Simulation summary

crystal & symmetry & case & theory & remark & result \\
\hline
PtCu & C2 & (100)-plane biaxial strain: -3.6% & EAM (force field) & - & energy relative to the unstrained structure 35.62 meV/atom; mean in-plane normal stress in the tension-positive convention -13.30 GPa \\
WMoSSe$_{2}$Te & P3m1 & (0001)-plane biaxial strain: -1% & r2SCAN+D3(BJ) & - & energy relative to the unstrained structure 3.207 meV/atom; mean in-plane normal stress in the tension-positive convention -2.389 GPa \\
Ni$_{5}$AgIn$_{9}$ & P31m & (0001)-plane biaxial strain: -1% & HSE & doubtful & energy relative to the unstrained structure 2.405 meV/atom \\
Sn7Ge7Si2 & P3m1 & -1% biaxial strain in the (10-10) plane & PET-MAD-S 1.6 (machine-learned potential) & - & energy relative to the unstrained structure 1.663 meV/atom; mean in-plane normal stress in the tension-positive convention -1.016 GPa \\
ordered CdS$_{0.8}$Se$_{0.2}$ & I4/m & -1% [001] uniaxial strain & GGA-PBEsol & - & energy relative to the unstrained structure 0.809 meV/atom; axial stress under uniaxial loading (tensile positive) -1.209 GPa \\
Sb$_{2}$AsS$_{2}$ & C2/m & (100)-plane biaxial strain: +4.5%, cell clamped out of plane & r2SCAN+D3(BJ) & - & energy relative to the unstrained structure 27.19 meV/atom; mean in-plane normal stress in the tension-positive convention 3.538 GPa \\
Rb$_{2}$K$_{2}$CdBi$_{2}$ & R-3m & (10-10)-plane biaxial strain: +2% & GGA-PBEsol & - & energy relative to the unstrained structure 2.606 meV/atom; mean in-plane normal stress in the tension-positive convention 0.466 GPa \\
Zr$_{3}$AlN & Cmcm & (010)-plane biaxial strain: +1.6% & SevenNet-0 (machine-learned potential) & - & energy relative to the unstrained structure 4.361 meV/atom; mean in-plane normal stress in the tension-positive convention 2.446 GPa \\